First-principles data

Compound & Symmetry & System & Method & Result \\
\hline
Zn3BeSe4 & P-43m & point defect Li_{Zn} & the study of a defect (r2SCAN, against HSE06's band edges, with one trapped carrier's self-interaction removed) & dopant formation energy at mid-gap -0.23 eV \\
Cd2SnS4 & I-42m & (100) surface & DFT (r2SCAN) & surface energy 0.38 J/m^2 \\